Ga8Te3Se5 (Cm) by HISS -> theoretical bandgap energy 1.71 eV
CaAg2SnS4 (I-42m), (100) surface, 15.3 Å film by r2SCAN meta-GGA -> theoretical bandgap energy 1.67 eV